First-principles data

r²SCAN predicts that Ag at the Σ3(111)[1-10] coherent twin boundary in fcc Cu (solute coverage of 1.51 nm⁻²) (remark: this method missed its lab check; the solute's site lies off the boundary plane) has a segregation energy at the most stable site, relative to the most stable site in bulk Cu (negative = bound) of 0.00 eV.